Calculated properties

formula & system & theory & result \\
\hline
1T-CrTe$_2$ & free-standing 2D crystal, 4 layers & rev-vdW-DF2 & density of states within about 0.2 eV of the Fermi level 0.551 states/eV per atom; spin polarisation near the Fermi level 51.36 %; largest spin moment on one atom 2.698 μB \\
orthorhombic PdSi & (100)-oriented surface, 11.1 Å film & PBEsol & density of states within about 0.2 eV of the Fermi level 0.372 states/eV per atom \\